DFT results

Calculations on an In atom (bonded to 4 O and 1 H; to 5 O without the defect; 1.91 Å from the defect) at an O vacancy holding two H (charge 0; as two H on metals; the missing O was bonded to 2 In, 1 Ga and 1 Zn; nearest metals Ga at 1.7 Å, Zn at 2.0 Å, In at 2.2 Å, In at 2.6 Å and Zn at 3.3 Å) in a-InGaZnO₄ model prepared by cooling at 3 K/ps with HSE06 on r²SCAN geometries (remark: such values missed their lab check, which had only other elements; a learned potential made the glass) yield a quadrupole coupling constant C_Q of ¹¹⁵In of 387 MHz.